Formula & Symmetry & Case & Method & Remark & Result \\
\hline
low-k organosilicate glass (SiCOH) with a 1:1 CH3:Si ratio (Si22C22O33H66 supercell) & - & reaction Si-CH3 + HF → Si-F + CH4 of one molecule with one Si-CH3 bond, single typical site: bond length 1.84 Å, Si under attack with 3 O and 1 C neighbors, departing C with 3 H and 1 Si neighbors and angles to the bond of 110°, 111° and 113° & r2SCAN+rVV10 & the glass is a bond-switching model & zero-point energy correction to the pre-reaction complex energy (relative to the free gas and the empty glass) 0.08 eV; zero-point energy (ZPE) contribution to the transition state energy, referenced to the isolated molecule and the empty glass -0.01 eV; ZPE correction to the reaction energy (relative to the free gas and the empty glass, by-product removed to the gas phase) 0.04 eV \\
Ruddlesden-Popper phase Sr5Ti4O13 & - & (001) film clamped to the lattice of SrRuO3, space group Ccc2, the ideal Ruddlesden-Popper cell's axes a ≤ b, single domain at 0 K and fixed strain & r2SCAN+rVV10 with PBEsol's Born charges and ε∞ & this method missed its lab check; functionals disagree on whether it's polar; the cell is polar, so this may be a frozen ferroelectric's response; its symmetry isn't settled & mean zero-frequency dielectric permittivity ε(0) 710; static out-of-plane permittivity 45.6; εa(0) 1040; static relative permittivity along the b axis 1040; εc(0) 45.6 \\
MgAl2O4 spinel & Fd-3m & interstitial Cr, with the pure elements as reservoirs & rev-vdW-DF2 with HSE06 band edges & a lower state may be missing; an unsure finite-size correction; not checked against measurements & formation energy for EF in the middle of the band gap 4.56 eV; equilibrium charge state for a mid-gap Fermi level 3 e \\
hexagonal SiC & P63mc, no. 186 & polytype 4H, shear plane (11-20), shear direction [0001], other σij = 0 & r2SCAN meta-GGA & not checked against measurements; approximate; only a few wavevectors were tested & critical true stress σc (elastic instability occurs first) 44.9 GPa; shear strain (engineering) at the first loss of stability 34.0 % \\